Computed values

W3Ni12Ge (space group No. 123), carbon interstitial | DFT (r2SCAN) | binding energy of one added C atom -1.13 eV | volume that one added C atom takes up 9.1 Å³ | change of the cell's net moment with one C atom added 0.00 μB
Ag2CuAsSe4 (space group No. 82) | r²SCAN+rVV10 | magnetic moment 0.00 μB per atom
Hg2OCl2 (space group P-1), scheme: MBD-FI, parts: layers | HSE06 without dispersion (on r²SCAN+D4's structures) | exfoliation energy in HSE06 without a dispersion term 1.6 meV/Å²
ordered Ta0.5Nb0.5S3 (space group No. 2) | hybrid DFT (HSE06) | calculated band gap 1.02 eV
wurtzite MgSe (space group No. 186) | DD-RSH-CAM with spin-orbit coupling | calculated excess of the least direct gap over the band gap by DD-RSH-CAM 0.00 eV
PbS2 (space group Pa-3) | rev-vdW-DF2 | formation energy -0.34 eV per atom
Zr3Pd4P3(301) surface (space group No. 62) | DFT (r2SCAN) | surface energy 1.74 J/m²
Y3NiSb3 (space group No. 164) | DFT (r2SCAN) | magnetic moment 0.00 μB per atom
Zr6ON (space group No. 155) | DFT (r2SCAN) | calculated band gap 0.00 eV
Ti9Zn6Sn2N6 (space group No. 2) | DFT (r2SCAN) | formation energy -1.07 eV per atom
Pd5Hg (space group No. 12) | DFT (LDA) | formation energy -0.09 eV per atom
Ru4Zn2Si3 (space group R-3m) | DFT (r2SCAN) | formation energy -0.39 eV per atom
Ra2ZnTeO6 (space group No. 225) | hybrid DFT (HSE06) | calculated band gap 2.38 eV
Cr3B2(111) surface (space group No. 127) | DFT (r2SCAN) | surface energy 3.24 J/m²
Sr3Pd4H12 (space group No. 229) | DFT (r2SCAN) | bulk modulus 86 GPa
Zn4PoSe3 (space group I-42m) | hybrid DFT (HSE06) | calculated band gap 1.72 eV
GdDy3Ni4 (space group No. 6) | DFT (r2SCAN) | bulk modulus 80 GPa
CsTi3O6 (space group No. 71) | DFT (r2SCAN) | volume 14.8 Å³ per atom
LaY2SiO5N (space group Cmc21) | DFT (r2SCAN) | volume 13.8 Å³ per atom
TiVO4(101) surface (space group No. 51) | r²SCAN+rVV10 | surface energy 0.75 J/m²
IrPt4Cu9Ga2(221) surface (space group No. 123) | DFT (r2SCAN) (remark: on (221), next to Ir) | barrier to splitting gaseous CH4 in r2SCAN 0.23 eV | barrier to splitting adsorbed CH4 in r2SCAN 0.31 eV | transition-state energy for splitting CH4 in r2SCAN 0.23 eV
PbYO (space group No. 129) | DFT (r2SCAN) | formation energy -2.33 eV per atom
CdB14As4P12 (space group P-42m) | DFT (PBEsol) | shear modulus 101 GPa | Young's modulus 237 GPa
FeTe (space group Cmme) | DFT (r2SCAN) | bulk modulus 16 GPa
Ir10Be3Ga7(113) surface (space group No. 99) | DFT (r2SCAN) | surface energy 2.04 J/m²
β-Si3N4, hydrogen interstitial | DFT (r2SCAN) | change of the cell's net moment with one H atom added 1 μB
ordered Mg0.75Cd0.25Te (space group No. 121) | DD-r²SCANH with spin-orbit coupling | excess of the least direct gap over the band gap by DD-r2SCANH 0.00 eV
Ta2Ir5Pd(112) surface (space group No. 123) | DFT (r2SCAN) | surface energy 2.68 J/m²
Sc2W5B7 (space group Cmcm) | DFT (r2SCAN) | formation energy -0.51 eV per atom
Co2CuTe (space group No. 164) | DFT (r2SCAN) | volume 17.5 Å³ per atom
PbBe3O4 (space group No. 190) | the study of doping limits (r²SCAN, against HSE06's band edges) | p-type doping limit above the valence-band top 0.88 eV | n-type doping limit below the conduction-band bottom 2.05 eV
ZnGeI2Br4 (space group C2/c) | hybrid DFT (HSE06) | calculated least direct gap 3.65 eV | calculated band gap with spin-orbit coupling 3.35 eV